crystal & space group & system & theory & remark & isotropic ⁶³Cu hyperfine coupling a [MHz] \\
\hline
α-quartz SiO2 & P3221 & S on O's site next to interstitial Cu, charge 0, spin 1/2, about C1 symmetry, nucleus: Cu with 2 O at 2.15 to 2.22 Å, 1 S at 2.22 Å and 1 Si at 2.26 Å, part of the defect and with the most spin & hybrid DFT (HSE06) & transition-metal guests' couplings missed their lab check; this charge is never the stable one; much of the isotropic part may be the PAW potential's error; the orbital term is left out, and may be large & 1298 \\
m-HfO$_{2}$ & - & nearest-neighbor Mg$_{Hf}$–Cu$_{i}$ pair, charge 0, spin 1/2, about C1 symmetry, nucleus: Cu with 4 O at 1.90 to 1.95 Å, 1 Mg at 2.46 Å and 1 Hf at 2.65 Å, part of the defect and with the most spin & hybrid DFT (HSE06) & transition-metal guests' couplings missed their lab check; much of the isotropic part may be the PAW potential's error; the orbital term is left out, and may be large & -350 \\